Calculated properties

Crystal & Symmetry & Case & Theory & Remark & Result \\
\hline
Pb2ZrTiO6 & R3m & interstitial C & DD-RSH-CAM & a lower state may be missing; a further charge may be stable; this method missed its lab check & most positive thermodynamically stable charge state 4 e; lowest stable net charge -2 e \\
hexagonal BN & - & point defect $\mathrm{Fe_{B}}$ & r²SCAN+rVV10 with HSE06 band edges & a charge may not be stable; this method missed its lab check & most positive thermodynamically stable charge state 2 e \\
ferroelectric NbLiO$_3$ & - & point defect $\mathrm{W_{Li}}$ & DD-RSH-CAM & - & most positive thermodynamically stable charge state 5 e; lowest stable net charge -1 e \\
rocksalt MgO & - & point defect $\mathrm{B_{O}}$ & HSE06 & - & most positive thermodynamically stable charge state 5 e; lowest stable net charge -2 e \\
w-AlN & - & point defect $\mathrm{Pb_{Al}}$ & HSE06 & this method missed its lab check & most positive thermodynamically stable charge state 1 e; lowest stable net charge -1 e \\
zincblende ZnSe & #216 & point defect $\mathrm{Ru_{Zn}}$ & DD-RSH-CAM & - & most positive thermodynamically stable charge state 2 e; lowest stable net charge -1 e \\
α-Si$_3$N$_4$ & - & vanadium substitutional on silicon, Wyckoff position 6c, coordinated by 4 N at an average distance of 1.74 Å & HSE06 & this method missed its lab check & most positive thermodynamically stable charge state 1 e \\
hafnon (HfSiO$_4$) & - & point defect $\mathrm{H_{O}}$ & DD-RSH-CAM & the carriers may be the host's own; a further charge may be stable; this method missed its lab check & most positive thermodynamically stable charge state 1 e; lowest stable net charge -1 e \\
vacancy–substitutional complex V_S–Sn_Mo in a freestanding 2H-MoS$_2$ sheet & - & - & HSE06 & a charge is only barely stable & maximum stable defect charge q$_{max}$ 1 e; lower end of the range of stable charges -2 e \\
cubic BP & - & point defect $\mathrm{Cr_{i}}$ & DD-RSH-CAM & a lower state may be missing; a charge may not be stable; this method missed its lab check & most positive thermodynamically stable charge state 2 e; lowest stable net charge -1 e \\
Bi_Se defect in a free-standing 2H-MoSe$_2$ monolayer & - & - & dielectric-dependent range-separated hybrid r²SCAN & - & maximum stable defect charge q$_{max}$ 1 e; lower end of the range of stable charges -1 e \\
alpha-GeTe & - & point defect $\mathrm{Si_{Te}}$ & HSE06 & a further charge may be stable; this method missed its lab check & most positive thermodynamically stable charge state 0.00 e; lowest stable net charge -2 e \\
wurtzite GaN & - & point defect $\mathrm{Cu_{i}}$ & r²SCAN with HSE06 band edges & a lower state may be missing; a further charge may be stable & most positive thermodynamically stable charge state 1 e; lowest stable net charge 0.00 e \\
Zn2SnO4 & P4122 & Br on O's site, on the 8d site with 3 Zn + 1 Sn neighbours at a mean 2.04 Å & HSE06 & a further charge may be stable; this method missed its lab check & most positive thermodynamically stable charge state 1 e; lowest stable net charge 0.00 e \\
3C-SiC & F-43m & Co on Si's site & DD-RSH-CAM & this method missed its lab check & most positive thermodynamically stable charge state 1 e; lowest stable net charge -2 e \\
GeAsSe & #52 & point defect $\mathrm{F_{i}}$ & r²SCAN+rVV10 with HSE06 band edges & a lower state may be missing & most positive thermodynamically stable charge state 1 e; lowest stable net charge -1 e \\
tetragonal HfO$_2$ & - & point defect $\mathrm{H_{O}}$ & r²SCAN with HSE06 band edges & the carriers may be the host's own; a further charge may be stable; this method missed its lab check & most positive thermodynamically stable charge state 3 e; lowest stable net charge 1 e \\
LiNbO3-type TaLiO$_3$ & - & point defect $\mathrm{Mo_{Li}}$ & DD-RSH-CAM & a further charge may be stable & most positive thermodynamically stable charge state 5 e; lowest stable net charge -1 e \\
ZrO2 & P42/nmc & interstitial Fe & DD-RSH-CAM & a lower state may be missing; a further charge may be stable; this method missed its lab check & most positive thermodynamically stable charge state 6 e; lowest stable net charge 0.00 e \\
wurtzite InN & P63mc & Mo on In's site & DD-RSH-CAM & a further charge may be stable; this method missed its lab check & most positive thermodynamically stable charge state 3 e; lowest stable net charge 0.00 e \\
zinc-blende GaAs & F-43m & Ni on Ga's site & r²SCAN with HSE06 band edges & this method missed its lab check & most positive thermodynamically stable charge state 0.00 e \\
zinc-blende GaSb & F-43m & Cl on Sb's site & DD-RSH-CAM & - & most positive thermodynamically stable charge state 2 e \\
cubic TiSrO$_3$ & - & point defect $\mathrm{In_{Sr}}$ & r²SCAN with HSE06 band edges & a further charge may be stable; this method missed its lab check & most positive thermodynamically stable charge state 1 e; lowest stable net charge -1 e \\
cubic InAs & #216 & point defect $\mathrm{Rh_{In}}$ & r²SCAN+rVV10 with HSE06 band edges & a lower state may be missing; a further charge may be stable; this method missed its lab check & most positive thermodynamically stable charge state 1 e; lowest stable net charge 0.00 e \\
wurtzite CdS & P63mc & Sb on S's site & r²SCAN+rVV10 with HSE06 band edges & a further charge may be stable; this method missed its lab check & most positive thermodynamically stable charge state 3 e; lowest stable net charge -1 e \\
Ge$_4$Se$_3$S & #2 & point defect $\mathrm{As_{Ge}}$, ordered alloy, host site 2i (neighbors: 1 × S, 2 × Se, ⟨d⟩ = 2.53 Å) & HSE06 & this method missed its lab check & most positive thermodynamically stable charge state 1 e; lowest stable net charge -1 e \\
diamond-cubic Ge & Fd-3m & vanadium (V, which isn't a vacancy) on Ge's site & HSE06 & a further charge may be stable; this method missed its lab check & most positive thermodynamically stable charge state 0.00 e; lowest stable net charge -1 e \\
AlIn$_3$As$_4$ & #215 & point defect $\mathrm{Mg_{i}}$, ordered phase of the alloy & HSE06 & a further charge may be stable; a lower state may be missing; this method missed its lab check & most positive thermodynamically stable charge state 2 e; lowest stable net charge 0.00 e \\
ZnTe & F-43m & Sb on Zn's site & DD-RSH-CAM & a charge may not be stable; a further charge may be stable & most positive thermodynamically stable charge state 2 e \\
cubic Y$_2$O$_3$ & #206 & point defect $\mathrm{Ba_{Y}}$, at the 8a Wyckoff position with 6 O nearest neighbours, average distance 2.28 Å & r²SCAN with HSE06 band edges & a further charge may be stable; this method missed its lab check & most positive thermodynamically stable charge state 0.00 e; lowest stable net charge -1 e \\
2H-WSe$_2$ & - & point defect $\mathrm{Si_{Se}}$ & r²SCAN+rVV10 with HSE06 band edges & - & most positive thermodynamically stable charge state 0.00 e \\
alpha-Al$_2$O$_3$ & #167 & point defect $\mathrm{Fe_{i}}$ & HSE06 & a lower state may be missing; a charge may not be stable; the carriers may be the host's own; this method missed its lab check & most positive thermodynamically stable charge state 4 e \\